DFT results

formula & case & theory & remark & result \\
\hline
bare RuAl(110) & surface Ru atom (bonded to 6 Al and 4 Ru, and to C and Pt of the adsorbate; 0.2 Å above the adsorbate-free surface's top heavy atom) beside reacted Pt(MeCp)Me3 (split into C8H12Pt (on Al and Ru), CH3 (on Al and Ru) and H (on Ru)), coverage 1.00 per nm² & RPBE ΔSCF on r2SCAN+rVV10 geometries & its lab check passed, but had no case like this; its calibration, in a metal, may not carry over; other products may be lower & core-level Ru 3d5/2 binding energy (from the Fermi level, calibrated to one measured line) 279.01 eV \\
clean Ru(0001) & surface Ru atom (bonded to H and 9 Ru; level with the adsorbate-free surface's top heavy atom; one of 2 alike) beside the adsorbed product of the step NMe2* → MeN=CH2* + H* (earlier: NMe2 is adsorbed alone), coverage = 0.99/nm2 & PBEsol ΔSCF on r2SCAN+rVV10 geometries & its lab check passed, but had no case like this; the product may have lower forms & core-level Ru 3d5/2 binding energy (from the Fermi level, calibrated to one measured line) 279.70 eV; core-level Ru 3d5/2 binding-energy shift (relative to the substrate's own line) -0.30 eV \\